Computed values

## NaMnP [P4/nmm], -1% biaxial strain in the (100) plane
SevenNet-0 (machine-learned potential) results
strain-induced change in total energy: 0.865 meV/atom
average in-plane stress (σxx + σyy)/2 (tensile > 0): -0.840 GPa

## CoNiSi₂ [Pmn2₁], -1% equibiaxial strain in (100)
PET-OMat-S (machine-learned potential) results
strain-induced change in total energy: 0.946 meV/atom
average in-plane stress (σxx + σyy)/2 (tensile > 0): -0.994 GPa

## Li₆AsO₅Cl [F4̄3m], +1.5% equibiaxial strain in (001)
rSCAN results
strain-induced change in total energy: 1.590 meV/atom
average in-plane stress (σxx + σyy)/2 (tensile > 0): 1.497 GPa

## FeSi-type cobalt monosilicide, +1% equibiaxial strain in (001)
PBE results
strain-induced change in total energy: 2.531 meV/atom
average in-plane stress (σxx + σyy)/2 (tensile > 0): 3.799 GPa